DFT (r2SCAN) gives Cs4AgBiTe in R3m a formation energy from the elements of -0.71 eV/atom.